Simulation summary

[r2SCAN+rVV10] T-phase (P42/nmc) HfO₂ (100) film with 8 layers of metal ions and vacuum on both sides, Miller indices referred to a 3.6 × 3.6 × 5.2 Å cell, 3 HCl adsorbed per 37 Å² surface cell on each side (remark: not checked against measurements): surface stress along the cell's 5.16 Å edge (positive if tensile) = -2.13 N/m, surface stress perpendicular to the cell's 5.16 Å edge (positive if tensile) = 0.99 N/m, magnitude of the shear surface stress along the cell's 5.16 Å edge = 0.08 N/m